Task: estimate the r²SCAN+D3(BJ) result for an As atom occupying a Se lattice site (site 1 of 3) in ordered MoS$_{0.5}$Se$_{1.5}$ in P3m1 (1/12 substitution).
Answer: length of lattice vector a 3.280 Å, c-axis lattice parameter 12.60 Å, mean dopant–neighbour distance over the 3 closest atoms 2.505 Å and relative change in mean atomic volume -1.017 %

Task: estimate the r²SCAN+D3(BJ) result for a P atom occupying a S lattice site (site 3 of 4) in NbMo$_{3}$S$_{8}$ in Pmm2 (12.5% P-doped).
Answer: length of lattice vector a 3.231 Å, lattice parameter b 11.93 Å, c-axis lattice parameter 5.609 Å, mean dopant–neighbour distance over the 3 closest atoms 2.404 Å and relative change in mean atomic volume -1.011 %

Task: estimate the DFT-PBEsol result for Bi substituting for Te in Pb2TeS in P4/mmm (1 in 8).
Answer: length of lattice vector a 4.387 Å, c-axis lattice parameter 6.200 Å, mean dopant–neighbour distance over the 6 closest atoms 3.099 Å and relative change in mean atomic volume -0.265 %

Task: estimate the DFT-PBEsol result for ordered Zr$_{0.5}$Ti$_{0.5}$N in P4/mmm.
Answer: length of lattice vector a 3.120 Å and c-axis lattice parameter 4.400 Å

Task: estimate the DFT-PBEsol result for a Si atom occupying a Ga lattice site (site 3 of 4) in InGa$_{4}$AlSb$_{6}$ in P3m1 (1/12 substitution).
Answer: length of lattice vector a 4.407 Å, c-axis lattice parameter 21.30 Å, mean dopant–neighbour distance over the 4 closest atoms 2.651 Å and relative change in mean atomic volume 0.347 %

Task: estimate the DFT-PBE result for a Se atom occupying a Cl lattice site in PbClI in Pnma (1/8 substitution).
Answer: length of lattice vector a 8.800 Å, lattice parameter b 4.444 Å, c-axis lattice parameter 10.91 Å, mean dopant–neighbour distance over the 3 closest atoms 3.006 Å and relative change in mean atomic volume -1.282 %

Task: estimate the DFT-PBEsol result for a Cl atom occupying a Se lattice site in ordered ZnSe$_{0.5}$S$_{0.5}$ in P$\bar{4}$m2 (1-in-8 doping, with +2% equibiaxial strain parallel to (001)).
Answer: length of lattice vector a 3.966 Å, c-axis lattice parameter 5.433 Å, mean dopant–neighbour distance over the 4 closest atoms 2.582 Å and relative change in mean atomic volume 1.205 %

Q: What does DFT-PBEsol give for pyrite-type platinum diantimonide?
A: The length of lattice vector a is 6.460 Å.
Measurements on it find a = 6.43 Å (300 K).